We ran harmonic transition-state theory on RPBE//rev-vdW-DF2 on the reaction CH3C(CH3)N* → CH3C(CH2)N* + H* on Mo(111) and found that its log10(k1/s⁻¹), forward step, T = 200 °C is 10.5, its log10(k1/s⁻¹), forward step, T = 300 °C is 10.9, its log10(k1/s⁻¹), forward step, T = 400 °C is 11.2 and its lg(k_rev/s⁻¹) at 300 °C, site-normalised, unit coverages is 6.6.
When the reaction cyclo[C(C(C)(CH2))CCC(CH2)CHCH]* → cyclo[C(CC)CCC(CH2)CHCH]* + CH2* on Ru(10-15) is calculated with harmonic transition-state theory on rev-vdW-DF2 (remark: this method missed its lab check on barriers), the log10(k1/s⁻¹), forward step, T = 200 °C is -1.4, the log10(k1/s⁻¹), forward step, T = 300 °C is 1.2, the log10(k1/s⁻¹), forward step, T = 400 °C is 3.0 and the lg(k_rev/s⁻¹) at 300 °C, site-normalised, unit coverages is 2.9.
We ran harmonic transition-state theory on RPBE//rev-vdW-DF2 on the elementary step RhCl(PF3)2* → Rh(PF3)2* + Cl* on H-covered Rh(111) with 12.7 preadsorbed H atoms per nm² (1.57 nm² cell) (remark: may be too fast, as any rise to the separated fragments isn't counted) and found that its log10(k1/s⁻¹), forward step, T = 200 °C is 9.6, its log10(k1/s⁻¹), forward step, T = 300 °C is 10.1, its log10(k1/s⁻¹), forward step, T = 400 °C is 10.5 and its base-10 logarithm of the reaction probability per incident gas molecule at 300 °C, if not blocked by the layer is 0.0.
We ran harmonic transition-state theory on RPBE//rev-vdW-DF2 on cyclo[CCCH(O)CHCH]* → CCHCHCH(C)O* on Ir(211) and found that its log10(k1/s⁻¹), forward step, T = 200 °C is 4.2, its log10(k1/s⁻¹), forward step, T = 300 °C is 5.8, its log10(k1/s⁻¹), forward step, T = 400 °C is 6.9 and its log10 of the reverse rate constant in s⁻¹ at 300 °C is 0.6.
We ran harmonic transition-state theory on RPBE//rev-vdW-DF2 on the formation of surface-bound cyclopentadienyl and SiH3 from adsorbed cyclo[CH(SiH3)CHCHCHCH] on the Ni termination of δ-Ni2Si(100) (lattice constants b < a < c) (remark: it probably has a faster way to split) and found that its log10(k1/s⁻¹), forward step, T = 200 °C is 2.9, its log10(k1/s⁻¹), forward step, T = 300 °C is 4.9, its log10(k1/s⁻¹), forward step, T = 400 °C is 6.4, its lg(k_rev/s⁻¹) at 300 °C, site-normalised, unit coverages is 1.4 and its common logarithm of the reaction probability per molecule striking the surface from the gas at 300 °C is -0.9.